First-principles data

With r2SCAN, we obtain for ScHI2 in R3m (temperature: 300, carriers: holes, doping: 19) an AMSET-calculated p-type mobility at 300 K along the axis with the second-highest mobility of 22 cm²/Vs, a POP share of the total hole scattering rate at 300 K (pure crystal) of 76 %, a μ_p from AMSET at 300 K and 10¹⁹ holes/cm³ of 25 cm²/Vs, an AMSET-predicted p-type electrical conductivity at a carrier density of 10¹⁹ cm⁻³ and T = 300 K of 40 S/cm, a p-type zT_max at 300 K for an assumed κ_lat of 0.24 and a deformation potential constant for holes of 1.8 eV.